[LC-ωPBE-D3(BJ)/SMD//B3LYP-D4] Si(OH)2(NH2)2 + H3PO4 → NH3 + Si(OH)2(NH2)(OP(O)(OH)2) in aqueous solution, 1 molar in pure water, molecules treated as undissociated, explicit solvent omitted (remark: checked against only a few measurements): free-energy change ΔG from reactants to products at 25 °C = -55.1 kJ mol⁻¹
[ωB97M-V/SMD//B3LYP-D4] transformation of HF plus GeF3(SnH3) into GeF4 plus SnH4 under aqueous conditions, 1 molar in pure water, molecules treated as undissociated, explicit solvent omitted (remark: checked against only a few measurements; the continuum hydrates HF too weakly): free-energy change ΔG from reactants to products at 25 °C = 54.8 kJ mol⁻¹, electronic energy change of the reaction = 65.4 kJ mol⁻¹
[LC-ωPBE-D3(BJ)/SMD//B3LYP-D4] HCl + Zn(OH)(OZn(OH)(H2O)2)(H2O)2 → ZnCl(OH)(H2O)2 + Zn(OH)2(H2O)2 in aqueous solution, 1 molar in pure water, molecules treated as undissociated, explicit solvent omitted (remark: checked against only a few measurements): free-energy change ΔG from reactants to products at 25 °C = -49.0 kJ mol⁻¹
[DLPNO-CCSD(T)/CBS//B3LYP-D4 plus ωB97M-V/SMD solvation] aqueous reaction HF + [BF3(OH)]⁻ → [BF4]⁻ + H2O, 1 molar in pure water, molecules treated as undissociated, explicit solvent omitted (remark: ωB97M-V favors borates' fluorination far too much, to judge by measurements; the continuum hydrates HF too weakly): free-energy change ΔG from reactants to products at 25 °C = -50.0 kJ mol⁻¹
[r2SCAN-D4/SMD//B3LYP-D4] H3PO4 + Si(OH)3(NHSiF3) → SiF3(NH2) + Si(OH)3(OP(O)(OH)2) in aqueous solution, 1 molar in pure water, molecules treated as undissociated, explicit solvent omitted (remark: checked against only a few measurements): free-energy change ΔG from reactants to products at 25 °C = -38.4 kJ mol⁻¹
[ωB97M-V/SMD//B3LYP-D4] aqueous reaction HF + H8O13Si8 (SMILES O[Si]12O[SiH]3O[SiH]4O[SiH]5O[SiH](O3)O[SiH](O[SiH](O5)O[SiH](O4)O1)O2) → H7FO12Si8 (SMILES F[Si]12O[SiH]3O[SiH]4O[SiH]5O[SiH](O3)O[SiH](O[SiH](O5)O[SiH](O4)O1)O2) + H2O, 1 molar in pure water, molecules treated as undissociated, explicit solvent omitted (remark: checked against only a few measurements; the continuum hydrates HF too weakly): free-energy change ΔG from reactants to products at 25 °C = -27.9 kJ mol⁻¹, electronic energy change of the reaction = -36.3 kJ mol⁻¹
[PBE0-D3(BJ)/SMD//B3LYP-D4] transformation of NH3 plus Si(OH)3(SiH3) into Si(OH)3(NH2) plus SiH4 under aqueous conditions, 1 molar in pure water, molecules treated as undissociated, explicit solvent omitted (remark: checked against only a few measurements): free-energy change ΔG from reactants to products at 25 °C = -67.7 kJ mol⁻¹
[ωB97M-V/SMD//B3LYP-D4] transformation of HF plus SiH2(OH)(GeH3) into SiH2F(OH) plus GeH4 under aqueous conditions, 1 molar in pure water, molecules treated as undissociated, explicit solvent omitted (remark: checked against only a few measurements; the continuum hydrates HF too weakly): free-energy change ΔG from reactants to products at 25 °C = -136.2 kJ mol⁻¹, electronic energy change of the reaction = -130.7 kJ mol⁻¹